2H-tungsten(IV) sulfide, carbon interstitial (C$_{i}$) by r2SCAN+rVV10 => nearest-neighbour distance d$_{NN}$ of C (neighbour: S), charge -1 1.67 Å, nearest-neighbour distance d$_{NN}$ of C (neighbour: S), charge -2 1.69 Å
oxygen vacancy with incorporated nitrogen near the interface between amorphous HfO$_2$ and the amorphous InGa$_3$Zn$_2$O$_8$ beneath it, in the amorphous InGa$_3$Zn$_2$O$_8$, 0.7 Å away from interface 1 by HSE06 (remark: one site in one model; includes a wider rearrangement of the stack; not checked against measurements) => binding energy of N relative to a free N atom (positive if bound), charge state +1 before and after binding 4.23 eV
the reaction MoCp2* + O* → Mo(cyclo[CCHCHCHCH])(Cp)* + OH* on Mo(321) by optB88-vdW//rev-vdW-DF2 (remark: this method puts whole depositions too far uphill) => reaction energy E$_{rxn}$, non-interacting separate adsorbates 0.05 eV
Sc3MgRu2 (P4/mmm) by RPBE => cell parameter a 3.2787 Å, c-axis length 10.9671 Å
freestanding ZrO$_2$ membrane with (100) faces and 6 cation layers, derived from the monoclinic P21/c polymorph, HF coverage of 2 per 28 Å² on each side by HSE06 on r2SCAN+rVV10 geometries (remark: not checked against measurements; sensitive to the arrangement of H) => vacuum-level difference ΔE$_{vac}$ between the two sides (absolute value) 0.00 eV, ionization potential change ΔI compared with the bare slab (bulk valence band top to vacuum level, both faces averaged) 0.23 eV
a-InGaZnO$_4$ (cooling rate 3 K/ps), Ga atom (bonded to 5 O at 1.89 to 1.99 Å), quenched, defect-free, sample ID 4 by HSE06 on r2SCAN geometries (remark: such values missed their lab check; a learned potential made the glass) => ⁷¹Ga C_Q 15.4 MHz
otherwise H-covered Si(001)-2×1 with unrebonded SB steps, reaction SiH3Cl(g) → SiH2Cl* + H* (dissociative adsorption) at two neighbouring atoms of a step's edge (bare Si and bare Si), 4.73 nm² cell by transition-state theory on HSE06-D3(BJ)//r2SCAN+rVV10 (remark: r2SCAN+rVV10 missed its lab check on barriers; a spin crossing wasn't calculated; its electronic state is in doubt) => log₁₀ of the rate of crossing the barrier from the gas, per free site, in s⁻¹, at p = 1 Torr and T = 400 °C 4.3, log₁₀ of the rate of crossing the barrier from the gas, per free site, in s⁻¹, at p = 1 Torr and T = 600 °C 4.0, log₁₀ of the rate of crossing the barrier from the gas, per free site, in s⁻¹, at p = 1 Torr and T = 800 °C 3.9, log₁₀ of the rate of crossing the barrier from the gas, per free site, in s⁻¹, at p = 1 Torr and T = 1000 °C 3.8, log₁₀ of the first-order rate constant for reaction from the adsorbed state, in s⁻¹, at 400 °C 11.3, log₁₀ of the first-order rate constant for reaction from the adsorbed state, in s⁻¹, at 600 °C 11.5
an O vacancy in a stack of amorphous Al2O3 between TaN(001) electrodes with 4.8 more O per nm², 5.7 Å from the electrode's outer plane at interface 2, in the amorphous Al2O3, at a site bonded to 3 Al, 8.0×10¹³ per cm² by HSE06 (remark: one site in one model; unstable Bader basins) => defect-induced gain in Bader electrons of the electrode 0.00
4H-SiC(000$\bar{1}$):H (one H on every first-layer C), surface Si atom (bonded to 4 C; 0.6 Å below the surface's top heavy atom; one of 12 alike) by r2SCAN ΔSCF on r2SCAN+rVV10 geometries => Si 2p3/2 binding energy (referenced to the vacuum level, calibrated to one measured line) 103.62 eV, Si 2p3/2 CLS relative to the substrate component 0.19 eV, Si 2p3/2 BE shift from the substrate line (initial-state part only) -0.07 eV, relaxation contribution to the Si 2p3/2 chemical shift with respect to the substrate peak 0.26 eV
sixfold-coordinated site on ScF$_3$(100), reaction Sc(acac)* + F* + Sn(acac)2(g) → Sc(acac)2* + SnF(acac)(g) at a top Sc atom (originally bonded to 6 F), 1.62 nm² surface cell by HSE06-D3(BJ)//r2SCAN+rVV10 (remark: not checked against measurements; a state may be metastable; crowded by its periodic images) => reaction energy for uptake of the ligand -0.09 eV
aqueous half-reaction [RuO2F(OH)(H2O)] + H2O + 2 e⁻ ⇌ [RuF(OH)5]²⁻ by PBE0-D3(BJ)/SMD//B3LYP-D4 with 12 explicit outer waters (remark: the method's mean absolute error on like measurements is 0.19 V; a species may have a lower form) => standard reduction potential vs. SHE 0.83 V
interstitial O in amorphous In-Ga-Zn oxide (In:Ga:Zn = 3:1:1), at a site where it rests at charge 0 as a peroxide ion, with O bonded to In at 2.23 Å, In at 2.26 Å, and O bonded to In at 2.08 Å, Ga at 2.14 Å by HSE06 (remark: a learned potential made the glass; not checked against measurements, and a related check on crystals missed; a single hole may be bound too weakly; one site in one model) => (0/−) charge transition level below the CBM -0.32 eV, (−/2−) charge transition level below the CBM 0.75 eV, (0/−) charge transition level above the VBM 2.70 eV, (−/2−) charge transition level above the VBM 1.64 eV
delta-Ni2Al3 (P-3m1), averaged over orientations, single crystal with fully diffuse surfaces by PBEsol + a Boltzmann size-effect model (remark: not checked against measurements; its bulk resistivity comes from a calculation that missed its lab check) => thin-film resistivity at 295 K and 5 nm thickness 17.7 μΩ cm, thin-film resistivity at 295 K and 10 nm thickness 12.0 μΩ cm, thin-film resistivity at 295 K and 20 nm thickness 8.78 μΩ cm, thin-film resistivity at 295 K and 50 nm thickness 6.63 μΩ cm
a single Cu adatom on Cu(100) with Co in a quarter of its top layer by transition-state theory on r2SCAN+rVV10 with PBEsol's prefactor (remark: not checked against measurements; the added element's arrangement is assumed; the prefactor is assumed, and may be tenfold off) => exchange rate per path with a surface atom at 25 °C 0.00061 s⁻¹, exchange rate per path with a surface atom at 100 °C 0.91 s⁻¹, exchange rate per path with a surface atom at 250 °C 3700 s⁻¹, exchange rate per path with a surface atom at 400 °C 380000 s⁻¹
corundum (aluminum(III) oxide), vacancy–carbon defect pair (V$_{Al}$–C$_{Al}$), charge 0, spin 1, about C1 symmetry, nucleus: O with 3 Al at 1.87 to 1.94 Å, 5.09 Å from the atom with the most spin by PBEsol on HSE06 geometries (remark: the ground state is unsure) => ¹⁷O isotropic hyperfine coupling constant -12.3 MHz, b(¹⁷O) in A∥ = a + 2b -41.7 MHz, quadrupolar coupling constant χ of oxygen-17 -7.72 MHz, net spin within the atom's Voronoi cell 0.544 electrons
gas-phase reaction [AlBr3]2 → 2 AlBr3 by a collision-limit estimate on PBE0-D3(BJ) (remark: not checked against measurements) => upper limit of log10 k∞ (k∞ in s⁻¹) at 200 °C 5.0, upper limit of log10 k∞ (k∞ in s⁻¹) at 300 °C 7.5, upper limit of log10 k∞ (k∞ in s⁻¹) at 400 °C 9.2